First-principles data

| Crystal | Space group | Case | Theory | Theoretical smallest direct gap [eV] |
|---|---|---|---|---|
| monoclinic WTiBi$_2$O$_8$ | C2 | +2.4% uniaxial strain along [010] | DFT-PBE | 2.255 |